Simulation summary

According to CCSD(T)//ωB97X-D3(BJ), the gas-phase ion-pair formation e⁻ + Bi(NMe2)3 → Bi(NMe2)2⁻ + NMe2⁺ (rearranged) + e⁻ (remark: not checked against measurements) has a 0 K thermochemical limit for the reaction of 6.39 eV.

At the DFT-r2SCAN level, an ordered alloy with phosphorus at a site fraction x = 1/8 on the nitrogen sublattice of N1 Ti1 (Fm-3m) (neutral Ti8N7P cell of symmetry Fm-3m, in tension along [100], other stresses relaxed) shows a volumetric strain at a tensile strain of 1% of 0.7 %, a volumetric strain at a tensile strain of 2.5% of 1.6 %, a volumetric strain at a tensile strain of 5% of 3.3 %, a volumetric strain at a tensile strain of 7.5% of 5.0 %, a volumetric strain at a tensile strain of 10% of 6.8 % and a volumetric strain at a tensile strain of 12.5% of 8.4 %.

At the DFT-PBEsol level, the band of the antisymmetric Hf-Cl stretch of Cl bonded to Hf (one mode per cell) at the reacting site after the step Mg-O-H* + HfCl4 → Mg-O-HfCl3* + HCl (earlier: MgCp2 binds at O-H and loses Cp as CpH, then H2O replaces the grafted group's Cp with OH, releasing CpH) on alpha-cristobalite SiO2 (101) surface carrying 4.9 × 10¹⁴ single silanols/cm² (cell area 1.6 nm²) (remark: such values missed their lab check in r2SCAN+rVV10; the product may have lower forms; less sure, as it couples to atoms that were held) shows a harmonic normal-mode frequency of 383 cm^-1.

At the DFT-r2SCAN level, the recoil ejection of Hf from the surface of amorphous HfO2 with 6.7 OH per nm², then modified (OH replaced by Br: 3.3 per nm²) (kick along the outward normal to the Hf atom, which has 5 Hf-O and 2 Hf-Br bonds to the surface and lies 3.55 Å below the highest atom, 1.19 nm² cell at 0 K) (remark: a learned potential made the glass) shows a mean length of its Hf–O bonds with the surface prior to the kick of 2.10 Å, a mean length of its Hf–Br bonds with the surface prior to the kick of 2.96 Å, a q_Bader of the kicked Hf (before the kick) of 2.56 e, an average Bader charge on the bonded Br neighbours prior to recoil of -0.66 e and an average Bader charge on the bonded O neighbours prior to recoil of -1.31 e.

According to DFT-r2SCAN, interstitial iridium in corundum (Al2O3) (net charge +3 e) (remark: metastable, as the same atoms form a lower defect) has a net Bader charge of one aluminum atom located 1.1 Å from the centre of the defect of 2.48 e, an average partial charge from Bader analysis of 3 oxygen atoms 1.7 Å away from the defect center of -1.52 e, an average partial charge from Bader analysis of 3 oxygen atoms 2.7 Å away from the defect center of -1.69 e, an average partial charge from Bader analysis of 3 oxygen atoms 2.8 Å away from the defect center of -1.41 e, an average partial charge from Bader analysis of 3 aluminum atoms 3.1 Å away from the defect center of 2.51 e and a net Bader charge of one aluminum atom located 3.4 Å from the centre of the defect of 2.49 e.

At the DFT-r2SCAN level, Cu3 Sn1 (Pmmn) (D0a with b < c < a, relaxed shear, slip plane (010), shear direction [100]) shows a strain normal to the shear plane at 1.4% shear strain of 0.0 %, a strain normal to the shear plane at 3.5% shear strain of 0.2 %, a strain normal to the shear plane at 7% shear strain of 0.9 %, a strain normal to the shear plane at 10.5% shear strain of 1.7 %, a strain normal to the shear plane at 14% shear strain of 3.0 % and a strain normal to the shear plane at 17.5% shear strain of 4.3 %.

At the DFT-PBEsol level, the band of the symmetric Rh-C stretch of C bonded to O and three Rh (mixed with the skeletal bend at Rh bonded to C and 9 Rh; motion of the slab's own bonds; one mode per cell) at the reacting site after the step CoCp(CO)2 → Co(C5H5)(CO)* + CO* on Rh(111) (clean) (cell area 1.0 nm²) (remark: such values missed their lab check in r2SCAN+rVV10; the product may have lower forms) shows a harmonic normal-mode frequency of 394 cm^-1.

At the r2SCAN+rVV10 level, aniline adsorbed on bare Ni(100) (coverage 1.04 per nm², intact) shows a net Bader charge of the adsorbate of -0.41 e, a ΔΦ of -1.54 eV and an adsorbate spin magnetic moment from Hirshfeld partitioning (absolute value) of 0.19 μ_B.

At the r2SCAN on HSE06 geometries level, a pair made of gold at a substitutional site and aluminum at a substitutional site in Si (charge 0, spin 1, about C3v symmetry, nucleus: Si with 3 Si at 2.34 to 2.37 Å and 1 Al at 2.43 Å, 4.05 Å from the atom with the most spin, mean of 3 alike) (remark: the ground state is unsure; the isotropic part lacks core polarization) shows an isotropic HFCC of ²⁹Si of -10.0 MHz and a silicon-29 dipolar hyperfine coupling constant (A∥ − A_iso)/2 of -2.57 MHz.

According to DFT-r2SCAN, interstitial titanium in zinc-blende ZnS (remark: the guest may have taken a host atom's site) has a r_min(Ti–S), charge state q = 0 of 2.48 Å.

According to DD-r2SCAN, a magnesium atom occupying a boron lattice site in c-BN (net spin moment: 1 μB for charge 0, 0 μB for charge -1) (remark: from an extrapolated curve; such barriers missed their lab check, and real ones can be far lower) has an Eb,p (classical, CC diagram, q = -1 before capture) of 0.20 eV and a ΔEb for h⁺ capture (Marcus), initial charge state -1 of 0.10 eV.

At the DFT-HSE06 level, a pair made of a zirconium atom occupying an aluminum lattice site and a germanium atom occupying an aluminum lattice site in Al1 N1 (charge -1, spin 1/2, about Cs symmetry, nucleus: N with 3 Al at 1.86 to 1.90 Å and 1 Ge at 2.00 Å, 2.95 Å from the atom with the most spin) shows a ¹⁴N HFC principal value Aii (lowest in magnitude) of 0.12 MHz, a nitrogen-14 hyperfine interaction tensor eigenvalue with the middle absolute value of 0.87 MHz, an A(¹⁴N) principal value (largest in magnitude) of 3.27 MHz and a core-polarization contribution to the ¹⁴N isotropic hyperfine coupling constant of -0.90 MHz.